Calculated properties

alpha-cristobalite SiO2 (101) surface bearing 4.9 F per square nanometre, ligand transfer F* + NbCl5 → Cl* + NbFCl4, which hands Cl to a top Si atom (originally bonded to 3 O and 1 F), 1.63 nm² cell; ωB97M-V//r²SCAN+rVV10 with a CCSD(T) cluster correction (remark: not checked against measurements); adsorption energy before reaction (negative if bound): -0.45 eV; reaction energy (from the separated reactants to the separated products): 0.38 eV; reaction energy (from the separated reactants to the adsorbed products, before desorption): -0.06 eV; desorption energy of the gaseous product: 0.44 eV
HfZrO4 (space group Pc), Cu on Hf's site, polar orthorhombic phase, Hf and Zr in alternate (001) planes, charge 0, spin 3/2, about C1 symmetry, nucleus: Hf with 7 O at 2.01 to 2.36 Å, 4.01 Å from the atom with the most spin; DD-PBE0 on HSE06 geometries (remark: hardly checked against measurements for such a metal; a lower, rearranged state exists; the isotropic part lacks core polarization); isotropic ¹⁷⁷Hf hyperfine coupling a: -4.00 MHz; axial ¹⁷⁷Hf hyperfine coupling b (A∥ = a + 2b): 0.08 MHz
SiH2SiH2 on the Si-terminated PtSi(011) surface (axes b < a < c); r²SCAN+rVV10//rev-vdW-DF2 (remark: the same calculation in rev-vdW-DF2 missed its lab check); formation energy (against SiH4(g) and H2(g)): -1.76 eV
the reaction cyclo[CH2CHCHCH2CHCHCHCH]* + O* → cyclo[CH2CHCHCHCHCHCHCH]* + OH* on Cu(111); rev-vdW-DF2 (remark: this method missed its lab check); activation barrier from the separately adsorbed reactants: 0.33 eV
titanium(IV) carbide (311) (space group Fm-3m), 15.7 Å slab, relaxed in the 1×1 cell, cut between atomic planes 0.65 Å apart, with C outermost on one side and Ti on the other, on the side cut with C outermost, for the Ti atom 1.66 Å below the outermost atom; r2SCAN (remark: may depend on the slab's thickness; r2SCAN probably overstates the clean faces' magnetism); outward displacement from the bulk site: -0.07 Å; lateral displacement from the bulk site: 0.00 Å; Bader charge: 1.67 e; shortest Ti-C distance: 2.081 Å; atomic magnetic moment: 0.00 μB
hafnium(III) nitride (space group Fm-3m), Li atom occupying a Hf lattice site (LiHf), rich limits set by the pure elements or spontaneous vacancies, ignoring other compounds; optB86b-vdW on r²SCAN geometries (remark: not checked against measurements); solution energy (Hf-rich, Li from bulk Li): 0.16 eV; solution energy (N-rich, Li from bulk Li): -1.50 eV
a-InGaZnO4 at a low density of 4.75 g/cm³, Ga atom (neighbours O at 1.81, 1.84 and 1.87 Å; H at 1.63 Å; nearest metal Zn at 3.03 Å; 1.63 Å from the defect) at an O vacancy holding one H (charge +1; as H on metal; the missing O was bonded to 2 In and 1 Ga; nearest metals Ga at 1.8 Å, In at 2.3 Å, In at 2.7 Å, Zn at 3.2 Å and In at 3.5 Å); LAK on r²SCAN geometries (remark: such values missed their lab check; a learned potential made the glass; the sign means little, as η is near 1); quadrupole coupling C_Q of ⁷¹Ga: -8.1 MHz; field-gradient asymmetry η: 0.95
monoclinic hafnium(IV) oxide (space group P21/c), Fe in an interstitial position (Fe_i), charge +3, spin 3/2, about Ci symmetry; HSE06; net spin on all the Fe atoms: 2.79 electrons; net spin on all the Hf atoms: -0.01 electrons; net spin on all the O atoms: 0.21 electrons
Si0.5Ge0.5(100)-(2×1):H with one H per dimer atom, surface Si atom (bonded to 3 Ge, and to O of the adsorbate; level with the adsorbate-free surface's top heavy atom) beside reacted butanal (turned into C4H9O (with H from the slab, on Si)), coverage 0.82 per nm²; PBEsol ΔSCF on r²SCAN+rVV10 geometries (remark: one random arrangement of the alloy; other products may be lower); core-level Si 2p3/2 binding energy (from the vacuum level of the adsorbate-free surface, calibrated to one measured line): 104.79 eV; core-level Si 2p3/2 binding-energy shift (relative to the substrate's own line): 0.71 eV
gas-phase reaction AlCpCl2 → AlCpCl + Cl; a collision-limit estimate on PBE0-D3(BJ) (remark: not checked against measurements); log10 of an upper bound on the high-pressure rate constant in s⁻¹ (200 °C): -34.0; log10 of an upper bound on the high-pressure rate constant in s⁻¹ (300 °C): -25.1; log10 of an upper bound on the high-pressure rate constant in s⁻¹ (400 °C): -18.9
F on O's site in amorphous In-Ga-Zn oxide (In:Ga:Zn = 5:1:3); HISS (remark: a learned potential made the glass; not checked against measurements; some sites trap no further electrons; some of its traps are shallow in r2SCAN, and may ionise in a larger cell); standard deviation over sites of the transition level (+1/-1): 0.34 eV
amorphous TiO2 with 4.1 OH per nm², reaction O-H* + Ru(tmm)(CO)3 → O-Ru(CO)3(tmm·H)* (Ru(tmm)(CO)3 = tricarbonyl(trimethylenemethane)ruthenium) at a full inhibitor layer of bis(dimethylamino)dimethylsilane (bound by SiMe2(NMe2)2 + H* → SiC4H12N* + C2H7N; 2.0 per nm²), less one molecule per cell,, 1.46 nm² cell; HSE06-D3(BJ)//r²SCAN+rVV10 (remark: not checked against measurements; one patch of a glass that a learned potential made); transition-state energy (relative to the separated reactants): 0.40 eV; activation barrier (from the adsorbed state): 1.29 eV; shift of the transition-state energy by the inhibitor (inhibited less uninhibited surface, each at its best site): 0.18 eV; reaction energy (from the separated reactants to the adsorbed products): -0.78 eV